DFT results

[r2SCAN with a full core hole] amorphous indium gallium zinc oxide with an atomic ratio of In:Ga:Zn = 2:1:3, O atom (neighbours Zn at 2.00 Å (which has 4 O), In at 2.05 Å (5 O), In at 2.13 Å (6 O), Zn at 2.18 Å (5 O)), defect-free, melt-quenched sample 6, broadened by 1 eV, energy scale aligned to the experimental peak of ZnO (remark: not checked against measurements; a learned potential made the glass): O K-edge absorption cross section at the 1st of 2 peaks = 1.06 Mb, O K-edge XAS peak cross-section (peak 2 of 2) = 1.21 Mb
[r2SCAN with half a core hole] amorphous In-Ga-Zn oxide (In:Ga:Zn = 3:2:1), O atom (neighbours Ga at 1.83 Å (which has 4 O), Zn at 1.94 Å (4 O), In at 2.35 Å (6 O), In at 2.50 Å (6 O); 2.53 Å from the defect) at an O vacancy (charge +2; the missing O was bonded to 2 In and 1 Ga; nearest metals Ga at 2.3 Å, In at 2.5 Å, In at 2.6 Å, Zn at 2.9 Å and In at 3.1 Å), 1 eV broadening, energy scale calibrated to ZnO's measured peak (remark: not checked against measurements; a learned potential made the glass): O K-edge absorption cross section at the 1st of 3 peaks = 1.08 Mb, O K-edge XAS peak cross-section (peak 2 of 3) = 1.12 Mb, O K-edge XANES peak cross-section (peak 3 of 3) = 0.50 Mb
[r2SCAN with half a core hole] amorphous indium gallium zinc oxide with an atomic ratio of In:Ga:Zn = 1:2:1, O atom (of a hydroxyl; neighbours Ga at 1.88 Å (which has 4 O), In at 2.11 Å (4 O); H at 1.005 Å; 1.0 Å from the defect) at interstitial H (charge +1; as a hydroxyl; nearest metals Ga at 2.4 Å, Ga at 2.5 Å, In at 2.6 Å, Ga at 2.7 Å and In at 3.0 Å), broadened by 1 eV, energy scale aligned to the experimental peak of ZnO (remark: not checked against measurements; a learned potential made the glass): O K-edge absorption cross section at the 1st of 2 peaks = 0.92 Mb, O K-edge XAS peak cross-section (peak 2 of 2) = 1.44 Mb
[r2SCAN with a full core hole] amorphous In-Zn oxide (In:Zn = 2:1), O atom (neighbours Zn at 1.94 Å (which has 4 O), In at 2.15 Å (6 O), In at 2.19 Å (6 O), In at 2.42 Å (6 O)), defect-free, quenched sample 1, 1 eV broadening, energy scale calibrated to ZnO's measured peak (remark: not checked against measurements; a learned potential made the glass): O K-edge absorption cross section at the 1st of 3 peaks = 1.14 Mb, O K-edge XAS peak cross-section (peak 2 of 3) = 0.88 Mb, O K-edge XANES peak cross-section (peak 3 of 3) = 0.35 Mb
[r2SCAN with a full core hole] amorphous indium gallium zinc oxide with an atomic ratio of In:Ga:Zn = 1:3:2, O atom (neighbours Ga at 1.93 Å (which has 4 O), Zn at 2.01 Å (4 O), In at 2.18 Å (6 O), In at 2.20 Å (6 O)), defect-free, melt-quenched sample 8, broadened by 1 eV, energy scale aligned to the experimental peak of ZnO (remark: not checked against measurements; a learned potential made the glass): O K-edge absorption cross section at the 1st of 3 peaks = 1.01 Mb, O K-edge XAS peak cross-section (peak 2 of 3) = 0.96 Mb, O K-edge XANES peak cross-section (peak 3 of 3) = 1.14 Mb
[LAK with a full core hole on r2SCAN geometries] amorphous indium zinc oxide with an atomic In:Zn ratio of 1:1, O atom (of a hydroxyl; neighbours Zn at 2.06 Å (which has 5 O), Zn at 2.14 Å (6 O), In at 2.18 Å (6 O); H at 0.972 Å; 0.97 Å from the defect) at interstitial H (charge +1; as a hydroxyl; nearest metals Zn at 2.5 Å, Zn at 2.5 Å, Zn at 2.5 Å, In at 2.7 Å and In at 2.8 Å), broadened by 1 eV, energy scale aligned to the experimental peak of ZnO (remark: not checked against measurements; a learned potential made the glass; includes a lasting rearrangement of the glass): maximum cross section σ_max of the sole O K-edge absorption peak = 1.32 Mb
[r2SCAN with a full core hole] amorphous indium gallium zinc oxide with an atomic ratio of In:Ga:Zn = 4:1:1, O atom (neighbours In at 2.09 Å (which has 6 O), In at 2.16 Å (5 O), In at 2.18 Å (5 O), In at 2.26 Å (7 O)), lower-energy rearrangement of defect-free quenched sample 7, with a broadening of 1 eV, photon energies calibrated to the peak measured for ZnO (remark: not checked against measurements; a learned potential made the glass): O K-edge absorption cross section at the 1st of 2 peaks = 0.90 Mb, O K-edge XAS peak cross-section (peak 2 of 2) = 1.17 Mb
[LAK with a full core hole on r2SCAN geometries] amorphous gallium zinc oxide with an atomic Ga:Zn ratio of 1:1, O atom (neighbours Ga at 1.82 Å (which has 4 O), Zn at 1.89 Å (3 O), Ga at 1.91 Å (4 O); 2.81 Å from the defect) at an O vacancy (charge 0; the missing O was bonded to 2 Ga and 1 Zn; nearest metals Zn at 1.4 Å, Ga at 1.7 Å, Ga at 3.0 Å, Ga at 3.1 Å and Ga at 3.4 Å), broadened by 1 eV, energy scale aligned to the experimental peak of ZnO (remark: not checked against measurements; a learned potential made the glass): O K-edge absorption cross section at the 1st of 4 peaks = 0.78 Mb, O K-edge XAS peak cross-section (peak 2 of 4) = 0.91 Mb, O K-edge XANES peak cross-section (peak 3 of 4) = 1.00 Mb, O K-edge absorption cross section at the 4th of 4 peaks = 0.37 Mb